First-principles data

r2SCAN gives TiAlN2 (space group Pmma) a D(E) averaged from about 0.4 eV below to about 0.4 eV above E_F of 0.409 states/eV per atom.

HSE12 predicts that Sn2ZrPbO6 (space group P4mm) (at a pressure of 2.5 GPa) has a calculated E_g (direct) of 3.620 eV.

PBEsol+D3 predicts that Sr2SnO2S2 (space group C2/m) has a volume of 20 Å^3/atom.

PBEsol predicts that CsHgAs3O6 (space group R3) has a volume of 20 Å^3/atom.

PET-MAD-S 1.6 (machine-learned potential) predicts that Sr2AgCuS2F2 (space group P-4m2) (remark: without LO-TO splitting) has a top zone-centre optical mode of 320 cm-1.

CHGNet 0.3.0+D3(BJ) (machine-learned potential) gives beta-Li3N (space group P63/mmc) (+3% shear strain between [11-20] and [1-100]) a strain energy E_s of 0.750 meV atom⁻¹ and a τ_shear of 0.963 GPa.

MACE-MPA-0 (machine-learned potential) gives TaNb3Mo3Al (space group R3) a volume of 17 Å^3/atom.

PBEsol+DMFT gives RhPd3 (space group Pmmn) (same cell size and shape as RhNi3) a maximum dynamically screened moment of a d shell in the paramagnetic state of 0.275 μB, a largest instantaneous d-electron local moment of 1.248 μB and a mass enhancement m*/m of 1.232.